{"compound": "AgScSbS₄", "space_group": "Imma", "method": "r2SCAN meta-GGA", "44 component of the elastic stiffness tensor in Voigt notation [GPa]": 27.9, "55 component of the elastic stiffness tensor in Voigt notation [GPa]": 29.3, "66 component of the elastic stiffness tensor in Voigt notation [GPa]": 15.0}
{"compound": "Sc₅Mo₂", "space_group": "I4/mmm", "method": "r2SCAN meta-GGA", "11 component of the elastic stiffness tensor in Voigt notation [GPa]": 184, "12 component of the elastic stiffness tensor in Voigt notation [GPa]": 24.8, "13 component of the elastic stiffness tensor in Voigt notation [GPa]": 49.6, "33 component of the elastic stiffness tensor in Voigt notation [GPa]": 105, "44 component of the elastic stiffness tensor in Voigt notation [GPa]": 50.1, "66 component of the elastic stiffness tensor in Voigt notation [GPa]": 26.7}
{"compound": "Au(SeO₃)Cl", "space_group": "P1̄", "method": "r²SCAN+rVV10", "45 component of the elastic stiffness tensor in Voigt notation [GPa]": 5.3, "46 component of the elastic stiffness tensor in Voigt notation [GPa]": -2.2, "56 component of the elastic stiffness tensor in Voigt notation [GPa]": -1.0}
{"compound": "Na₃Mg(CO₃)(PO₄)", "space_group": "P2₁/m", "method": "r2SCAN meta-GGA", "44 component of the elastic stiffness tensor in Voigt notation [GPa]": 3.0, "55 component of the elastic stiffness tensor in Voigt notation [GPa]": 41.4, "66 component of the elastic stiffness tensor in Voigt notation [GPa]": 31.6, "15 component of the elastic stiffness tensor in Voigt notation [GPa]": 7.6, "25 component of the elastic stiffness tensor in Voigt notation [GPa]": 4.5, "35 component of the elastic stiffness tensor in Voigt notation [GPa]": -0.3}
{"compound": "PbZrO₄", "space_group": "I4₁/a", "method": "r2SCAN meta-GGA", "11 component of the elastic stiffness tensor in Voigt notation [GPa]": 353, "12 component of the elastic stiffness tensor in Voigt notation [GPa]": 121, "13 component of the elastic stiffness tensor in Voigt notation [GPa]": 94.8, "33 component of the elastic stiffness tensor in Voigt notation [GPa]": 249, "44 component of the elastic stiffness tensor in Voigt notation [GPa]": 29.5, "66 component of the elastic stiffness tensor in Voigt notation [GPa]": 10.7}
{"compound": "Ru₂Rh₃Pt₂", "space_group": "C2/m", "method": "r2SCAN meta-GGA", "11 component of the elastic stiffness tensor in Voigt notation [GPa]": 504, "12 component of the elastic stiffness tensor in Voigt notation [GPa]": 214, "13 component of the elastic stiffness tensor in Voigt notation [GPa]": 167, "22 component of the elastic stiffness tensor in Voigt notation [GPa]": 469, "23 component of the elastic stiffness tensor in Voigt notation [GPa]": 210, "33 component of the elastic stiffness tensor in Voigt notation [GPa]": 505}
{"compound": "C₅H₅N₂NaO₄", "space_group": "P1̄", "method": "r²SCAN+rVV10", "24 component of the elastic stiffness tensor in Voigt notation [GPa]": 1.2, "25 component of the elastic stiffness tensor in Voigt notation [GPa]": 0.1, "26 component of the elastic stiffness tensor in Voigt notation [GPa]": 7.2, "34 component of the elastic stiffness tensor in Voigt notation [GPa]": 7.9, "35 component of the elastic stiffness tensor in Voigt notation [GPa]": -0.5, "36 component of the elastic stiffness tensor in Voigt notation [GPa]": 3.2}
{"compound": "MgP₂", "space_group": "P2₁/c", "method": "r2SCAN meta-GGA", "11 component of the elastic stiffness tensor in Voigt notation [GPa]": 88.2, "12 component of the elastic stiffness tensor in Voigt notation [GPa]": 44.9, "13 component of the elastic stiffness tensor in Voigt notation [GPa]": 41.7, "22 component of the elastic stiffness tensor in Voigt notation [GPa]": 83.2, "23 component of the elastic stiffness tensor in Voigt notation [GPa]": 24.8, "33 component of the elastic stiffness tensor in Voigt notation [GPa]": 101}
{"compound": "GaHCl₂", "space_group": "C2/c", "method": "r²SCAN+rVV10", "44 component of the elastic stiffness tensor in Voigt notation [GPa]": 2.2, "55 component of the elastic stiffness tensor in Voigt notation [GPa]": 6.2, "66 component of the elastic stiffness tensor in Voigt notation [GPa]": 5.4, "15 component of the elastic stiffness tensor in Voigt notation [GPa]": -1.9, "25 component of the elastic stiffness tensor in Voigt notation [GPa]": -0.2, "35 component of the elastic stiffness tensor in Voigt notation [GPa]": -3.1}
{"compound": "orthorhombic NiGe", "space_group": "Pnma", "method": "r2SCAN meta-GGA", "11 component of the elastic stiffness tensor in Voigt notation [GPa]": 232, "12 component of the elastic stiffness tensor in Voigt notation [GPa]": 147, "13 component of the elastic stiffness tensor in Voigt notation [GPa]": 108, "22 component of the elastic stiffness tensor in Voigt notation [GPa]": 201, "23 component of the elastic stiffness tensor in Voigt notation [GPa]": 110, "33 component of the elastic stiffness tensor in Voigt notation [GPa]": 194}
{"compound": "NaAgSe", "space_group": "P4/nmm", "method": "r2SCAN meta-GGA", "11 component of the elastic stiffness tensor in Voigt notation [GPa]": 72.4, "12 component of the elastic stiffness tensor in Voigt notation [GPa]": 17.9, "13 component of the elastic stiffness tensor in Voigt notation [GPa]": 28.7, "33 component of the elastic stiffness tensor in Voigt notation [GPa]": 66.9, "44 component of the elastic stiffness tensor in Voigt notation [GPa]": 17.8, "66 component of the elastic stiffness tensor in Voigt notation [GPa]": 15.3}
{"compound": "Rh2BiSb", "space_group": "P21/c", "method": "r2SCAN meta-GGA", "44 component of the elastic stiffness tensor in Voigt notation [GPa]": 66.7, "55 component of the elastic stiffness tensor in Voigt notation [GPa]": 65.0, "66 component of the elastic stiffness tensor in Voigt notation [GPa]": 30.4, "15 component of the elastic stiffness tensor in Voigt notation [GPa]": -1.9, "25 component of the elastic stiffness tensor in Voigt notation [GPa]": -0.8, "35 component of the elastic stiffness tensor in Voigt notation [GPa]": 0.9}